Crystal; Symmetry; System; Method; Remark; Result; observed
rock-salt BaO; Fm-3m; -; r²SCAN; -; computed least direct gap 2.38 eV; smallest direct gap 3.98 eV (NaCl type, single crystal, 2 K, direct gap at X point)
IrPt8Zn2Al; P4/mmm; (113) surface; r²SCAN; on (113), with the saddle 0.03 eV below the gas; barrier to splitting gaseous H2O in r2SCAN 0.00 eV; -